Simulation summary

Q: What does HSE06 at r²SCAN's lattice give for boron replacing silicon neighboring carbon replacing silicon ($\mathrm{B_{Si}}$–$\mathrm{C_{Si}}$) in quartz (SiO$_2$) (P3$_2$21) (charge 0, C1 symmetry, local vibrational mode: the highest of 6, mainly a stretch of O-C) (remark: its lab check passed, but had no case like this)?
A: The harmonic wavenumber ν̃ is 1842 cm^-1.

Q: What does r²SCAN+rVV10 give for the band of the symmetric Ge-H stretch of GeH3 bonded to Ge (one mode per cell) at the reacting site after the step GeH4(g) → GeH3* + H* (at the two atoms of one dimer (bare Ge and bare Ge)) on Si(001)-(2×1):H surface (termination intact outside the sites involved) (A$_{cell}$ = 2.4 nm²) (remark: the product may have lower forms)?
A: The band position (harmonic approximation) is 2116 cm^-1, the anharmonic vibrational frequency in the Morse approximation is 2037 cm^-1 and the harmonic band position after H → D exchange is 1500 cm^-1.